Computed values

r2SCAN+U run on Ni2FeSbO6 (#146) finished: mean atomic volume = 10.5 Å3/atom